DFT results

CuS<sub>4</sub>Sb in C2/c by HSE06+D3(BJ) => bulk modulus 22 GPa
Al<sub>3</sub>InPSb<sub>3</sub> in R3m, -3% uniaxial strain along [11-20], other dimensions held by AM05 => energy relative to the unstrained cell 8.327 meV/atom, uniaxial stress, positive in tension -3.185 GPa
AlCa<sub>2</sub>Ge in Cmcm by r²SCAN+D3(BJ)-ATM => volume 23 Å³ per atom
ordered Hg<sub>0.2</sub>Zn<sub>0.8</sub>Te in R3m, +3% uniaxial strain along [1-100], other dimensions held by HSE06 => mean distance to the nearest neighbour 2.692 Å, shortest distance from Te to its first shell of neighbours 2.670 Å, longest distance from Te to its first shell of neighbours 2.829 Å
Hf<sub>2</sub>N<sub>4</sub>VZr in P-6m2 by HSE06 => calculated band gap 0.0 eV
IrClBr$_3$ in Cc by r²SCAN+D3(BJ) => net moment 0.2 μB per atom
HfSn3S4Se4 in P3m1 by rVV10 => volume 25 Å³ per atom
BaCF in C2/m, -1.2% biaxial strain in the (001) plane by PET-MAD-S 1.6 (machine-learned potential) => energy relative to the unstrained cell 1.710 meV/atom, mean in-plane stress, positive in tension -1.001 GPa